DFT results

According to HISS, a regular Si atom (as a self-trapping site) near the interface of HfO2/SiO2 on Si(110) (0.2 Å into the amorphous HfO2 from interface 3, the second interface of SiO2 with HfO2, at a site bonded to 4 O) (remark: one site in one model; shallow levels aren't counted) has a defect charge stable across the Si bandgap of 0.00 e.